Within HSE, CsRbK₂Ca₄Sb₄ in I4mm (remark: doubtful) is found to have a mean electron effective mass of 0.24 m_e.
Within r2SCAN+rVV10, Ag substituting for Zn (site 1 of 3) in Ca2PdZn4Si3 in P-4m2 (1 in 12) is found to have a density of states within about 0.4 eV of the Fermi level of 0.313 states/eV per atom.
Within vdW-DF-cx, a Hg-for-In substitution (site 1 of 2) in intermetallic Pd₁₂CuIn₃ in P4/mmm (1 out of 6) (remark: doubtful: it includes the strain energy of another functional's geometry) is found to have a substitution energy of 0.24 eV.
Within GGA-PBEsol, a (110) slab of intermetallic TaAuAg (about 8 Å thick, with copper in place of the outermost silver) is found to have a work function of 4.52 eV.
Within HSE12s, a two-dimensional structure of NiTa₂S₆ (nickel tantalum sulfide) in C2/m (1L) (remark: doubtful) is found to have an electron affinity of 5.66 eV.
Within WC, a Pb-for-Al substitution (site 4 of 7) in intermetallic WAl₄ in Cm (1 out of 24) is found to have a density of states within about 0.4 eV of the Fermi level of 0.266 states/eV per atom.
Experimentally, Se (phase not stated) has a work function of 5.9 eV (clean surface in vacuum). Within r2SCAN+D3(BJ)-ATM, the (111) face of selenium (Se) in Pm-3m (6.4 Å thick film) (remark: doubtful) is found to have a work function of 5.14 eV.
The neutral Ca vacancy in intermetallic Ca₂RhAl₃ in P6₃/mmc (36-atom simulation cell, with respect to the elemental phases) was studied in r2SCAN-L (remark: doubtful: it includes the strain energy of another functional's geometry), where its formation energy equals 2.09 eV.
The (100) face of CaZnPtGe₂ (calcium zinc platinum germanide) in I-4m2 (6.2 Å thick film) was studied in BEEF-vdW (remark: doubtful), where its density of states within about 0.2 eV of the Fermi level equals 0.417 states/eV per atom.
Ba₃Sr₃Sn₂O₂ (barium strontium tin oxide) in R-3m was studied in GGA-PBEsol, where its elastic constant C44 equals 32.35 GPa, its Poisson's ratio (Hill average) equals 0.203, its longitudinal speed of sound in a polycrystal equals 4.066 km/s, its transverse speed of sound in a polycrystal equals 2.483 km/s and its elastic Debye temperature equals 265.4 K.
A neutral P-on-Al antisite (site 2 of 3) in GaAl₃PSb₃ in R3m (32-atom simulation cell, with respect to the elemental phases) was studied in GGA-PBEsol, where its formation energy equals 1.58 eV.
Within r²SCAN, the (001) face of KLiCu₂Cl₄ (potassium lithium copper chloride) in I222 (16.0 Å thick film) is found to have a surface energy of 0.13 J/m2.
Within LDA+SOC, Nb3Au2 in I4/mmm is found to have a density of states within about 0.4 eV of the Fermi level of 0.663 states/eV per atom.
Within HSE, the (11-20) face of intermetallic Ta₂W₃Mo₄ in P-3m1 (8.9 Å thick film) (remark: doubtful: it includes the strain energy of another functional's geometry) is found to have a surface energy of 3.41 J/m2.
Within r²SCAN, the neutral Nb vacancy in Hf₂ZrNbN₄ (hafnium zirconium niobium nitride) in Pmm2 (32-atom simulation cell) is found to have a mean outward shift of the defect site's first shell of neighbours of 0.011 Å and a largest shift of a host atom of 0.084 Å.
The (110) surface of Rb2ReBr6 in Fm-3m (11.1 Å film) was studied in optPBE-vdW (remark: not the ground state), where its electron affinity equals 4.89 eV.